DFT results

rVV10 run on Rh3NiGa2 (space group No. 164), under +0.75% shear between [0001] and [11-20] finished: total magnetic moment per atom = 0.2 μB/atom
PBEsol run on Hf3V2CN4 (space group No. 156) finished: total magnetic moment per atom = 0.1 μB/atom
PBEsol+SOC run on TiCu2Pd (space group No. 123) finished: total magnetic moment per atom = 0.3 μB/atom
HISS run on AgCuAsO4 (space group No. 82) (remark: doubtful: it relaxed to a cell whose proportions differ from the given one's by over 8%) finished: total magnetic moment per atom = 0.1 μB/atom
r2SCAN run on Rb2PdCuF6 (space group No. 225), using the Rb2PdAgF6 cell parameters finished: total magnetic moment per atom = 0.1 μB/atom
r2SCAN run on BaCoPtP2 (space group No. 119) finished: total magnetic moment per atom = 0.3 μB/atom
TM run on NaLaVO4 (space group No. 129), -2.25% [001] uniaxial strain (remark: not the ground state) finished: total magnetic moment per atom = 0.1 μB/atom
LDA (VWN) run on CeIrSi3 (space group No. 107) (remark: doubtful) finished: total magnetic moment per atom = 0.0 μB/atom
TASK run on Ba2LaRuO6 (space group No. 148), -1% [0001] uniaxial strain (remark: not the ground state) finished: total magnetic moment per atom = 0.3 μB/atom
r2SCAN+SOC run on KSmSe2 (space group No. 166) finished: total magnetic moment per atom = 1.2 μB/atom
WC run on L12 TiCo3 (space group Pm-3m), +1.2% biaxial strain in the (110) plane finished: total magnetic moment per atom = 0.7 μB/atom
r2SCAN0 run on SrCu2F6 (space group P-31m) finished: total magnetic moment per atom = 0.2 μB/atom
PBEsol+SOC run on La2CrCoO6 (space group No. 148) finished: total magnetic moment per atom = 0.3 μB/atom
r2SCAN run on CoCu2In2 (space group No. 156) finished: total magnetic moment per atom = 0.3 μB/atom
HSE06 run on V2MnRu2Ir (space group I4/mmm) (remark: not the ground state) finished: total magnetic moment per atom = 1.0 μB/atom
LAK run on AlNi3Pt4 (space group No. 139) finished: total magnetic moment per atom = 0.5 μB/atom
HSE06+D3(BJ) run on copper(II) metasilicate (space group No. 51), +3% [010] uniaxial strain (remark: not the ground state) finished: total magnetic moment per atom = 0.2 μB/atom
r2SCAN run on Cs2MoOBr5 (space group No. 107), (001) plane strained biaxially by -3% finished: total magnetic moment per atom = 0.1 μB/atom
mBJ run on α-BFO, -1.5% [0001] uniaxial strain finished: total magnetic moment per atom = 0.0 μB/atom; vs lab value: BiFeO3 (perovskite): saturation moment per atom = 0.01 μB (in a saturating field, 5 K, weak ferromagnetism of canted antiferromagnet, epitaxial film, SQUID magnetometry)
PBEsol+SOC run on L12 Mn3Ge (space group No. 221), +2% equibiaxial strain in (001), other strain components zero finished: total magnetic moment per atom = 1.9 μB/atom; vs lab value: unstrained Mn3Ge (D0_22, I4/mmm): saturation moment per atom = 0.23 μB (298 K, composition Mn3.4Ge)
LDA run on MnRh4 (space group No. 87) (remark: not the ground state) finished: total magnetic moment per atom = 0.5 μB/atom
r2SCAN run on yttrium orthochromite (space group No. 167), using the LaCrO3 cell parameters finished: total magnetic moment per atom = 0.6 μB/atom
mTASK run on VCo (space group Pm-3m) finished: total magnetic moment per atom = 1.0 μB/atom
rVV10+SOC run on TaFePtPd (space group No. 119), (001) plane strained biaxially by +2% finished: total magnetic moment per atom = 0.4 μB/atom
HSE06 run on Zr2VGa3 (space group No. 166) finished: total magnetic moment per atom = 0.3 μB/atom
PBEsol run on Fe6GaGe (space group No. 123) finished: total magnetic moment per atom = 1.7 μB/atom
HSE06 run on Co3MgC (space group No. 221), using the Co3ZnC cell parameters finished: total magnetic moment per atom = 1.0 μB/atom
PBEsol run on manganese aluminium boride MAB phase, +2% [100] uniaxial strain finished: total magnetic moment per atom = 0.1 μB/atom
PBEsol run on LuCoPO (space group No. 129) finished: total magnetic moment per atom = 0.1 μB/atom
PBEsol+SOC run on Co4Rh (space group No. 87), (001) plane strained biaxially by -1% finished: total magnetic moment per atom = 1.5 μB/atom
DD-RSH-CAM run on GdCuO2 (space group No. 166) finished: total magnetic moment per atom = 1.8 μB/atom
HSE06 run on FeRh3Ga2 (space group No. 123) finished: total magnetic moment per atom = 0.8 μB/atom